At the r²SCAN level, Ba2RhPtGa (P4/nmm) shows a DOS(EF) of 0.49 per eV per atom. According to r²SCAN, Al3Mg (Pm-3m, no. 221) has a DOS(EF) of 0.33 per eV per atom.